At the r²SCAN level, tetragonal cesium rhodium gold arsenide (CsRhAuAs) (P4/nmm, tetragonal) shows a magnetic moment of 0.00 μ_B/atom.
At the r2SCAN+rVV10 level, open-framework Si (Si24) shows a magnetic moment of 0.00 μ_B/atom.
Experiment gives CaLu2Se4 (rhombohedral) a density of 6.1 g/cm³ (X-ray). At the r2SCAN+rVV10 level, CaLu2Se4 (Fd-3m) shows a calculated density of 5.77 g/cm3, a decomposition energy (negative if stable) of 76 meV/atom and a cohesive energy (E_coh) of 5.26 eV per atom.
According to r2SCAN+rVV10, orthorhombic barium yttrium indium telluride (Ba2YInTe5) (Cmc2_1, orthorhombic) has a G of 18 GPa and an E-modulus of 46 GPa.